Computed values

BEEF-vdW gives tetragonal Hf₃Co₂Cu (#123) an electronic density of states near the Fermi level (within about 0.4 eV) of 0.928 states/eV per atom. r2SCAN+D3(BJ) gives a nanosheet of orthorhombic ordered BiSbS₁.₅Se₁.₅ (#26) (layer number N = 1) (remark: doubtful) an E_vac − E_CBM of 4.5 eV. r2SCAN+rVV10 gives neutral antisite platinum on the hafnium sublattice (PtHf) in trigonal HfZrPtSe₆ (#156) (36 atoms per supercell) a calculated largest energy gap near the Fermi level of 0.300 eV and a calculated energy gap between occupied and unoccupied states of 0.300 eV. r2SCAN+rVV10 gives hafnium incorporated on the scandium sublattice (HfSc) in orthorhombic LaLuSc₂O₆ (#44) (1-in-6 replacement) a substitution energy E_sub of 2.0 eV. HSE06 predicts that a neutral Y interstitial in Y8SiSe3S4 (R-3m) (32-atom cell, from the pure elements) (remark: doubtful: it includes the strain energy of another functional's geometry) has a formation enthalpy of 5.8 eV. PBEsol gives Ir4Al2InSn3 (Pm) a volume of 18 Å3/atom. optB86b-vdW predicts that NiAs-type SnCu (P63/mmc) has an electronic density of states near the Fermi level (within about 0.4 eV) of 0.342 states/eV per atom. HSE06 gives tetragonal Cd₂SnS₄ (#82) an electron effective mass of 0.23 m₀. HSE06 predicts that the rhombohedral CaScSe₂ (112̄0) surface (#166) (thickness t = 3.9 Å) has an electronic density of states near the Fermi level (within about 0.2 eV) of 0.646 states/eV per atom. r2SCAN predicts that the orthorhombic ordered MgS₀.₅Se₀.₅ (100) surface (#59) (thickness t = 7.5 Å) has a surface energy γ of 0.9 J/m^2. PBEsol gives rhombohedral Au₂SbTe (#166) (remark: without LO-TO splitting) a top zone-centre optical mode of 132 1/cm. HISS predicts that cadmium incorporated on the molybdenum sublattice (CdMo) in D019 MoCo₃ (#194) (1-in-6 replacement) has an electronic density of states near the Fermi level (within about 0.4 eV) of 0.374 states/eV per atom, a spin polarization around the Fermi energy of 17.90 %, a total spin magnetic moment of the cell of 32.27 Bohr magnetons and a maximum local spin moment of 1.945 Bohr magnetons. r2SCAN+D3(BJ) predicts that the orthorhombic BaIrAs₂ (001) surface (#63) (thickness t = 6.8 Å) has a surface energy γ of 1.0 J/m^2. HSE06 predicts that lead incorporated on the aluminum sublattice (PbAl) in B8 AlAs (1-in-18 replacement) (remark: doubtful: it includes the strain energy of another functional's geometry) has a substitution energy E_sub of 2.0 eV. PBEsol predicts that Sr substituting for Ba in Ba2MgZn3Si4 (P-4m2) (1 in 8) has a substitution energy E_sub of 0.0 eV. PBEsol gives neutral antisite tungsten on the molybdenum sublattice (WMo) (site 2 of 8) in triclinic ordered W₀.₅Mo₄.₅Ge₂Si (#1) (32-atom simulation cell, with respect to the elemental phases) a formation enthalpy of 0.4 eV. PBEsol predicts that monoclinic LaY₅As₆ (#12) has a volume of 25 Å3/atom. HSE06 predicts that orthorhombic Pb₄Ti₂ZrSnO₁₂ (#42) has a volumetric mass density of 8.185 g/cm³, a mean nearest-neighbor separation of 2.031 Å, an a-axis lattice constant of 8.028 Å, a unit-cell edge length b of 15.93 Å, a c lattice constant of 8.418 Å and a Sn–neighbour distance averaged over the 6 closest atoms of 2.059 Å. r2SCAN+D3(BJ) predicts that Bi3SbSe4Cl4 (Cm) has a calculated band-gap energy of 1.4 eV. HSE06 predicts that mercury incorporated on the copper sublattice (HgCu) in monoclinic ordered CuBS₁.₅Se₀.₅ (#5) (1-in-8 replacement) has a calculated largest energy gap near the Fermi level of 1.831 eV and a calculated energy gap between occupied and unoccupied states of 0.000 eV. HSE06 predicts that tetragonal HfPd₆In (#123) (remark: doubtful: the average over energy may be far from the value at the Fermi level itself, and can even change the other way) has an electronic density of states near the Fermi level (within about 0.4 eV) of 0.205 states/eV per atom. HSE06 predicts that CoRhAs2S2 (P21) has a volumetric mass density of 6.890 g/cm³, a mean nearest-neighbor separation of 2.290 Å, an a-axis lattice constant of 5.656 Å, a unit-cell edge length b of 5.660 Å, a c lattice constant of 5.659 Å and an interaxial angle β in the conventional cell of 90.17 degrees. rVV10 predicts that a nanosheet of monoclinic As₂O₃ (#5) (4-layer-thick film) has a calculated E_g (direct) of 3.769 eV. As measured, bulk As2O3 (monoclinic, P21/c) has a band gap of 4.0 eV. SevenNet-0 (machine-learned potential) gives F substituting for O in Ca4OCl6 (P63mc) (1 in 4) a substitution energy E_sub of -1.0 eV.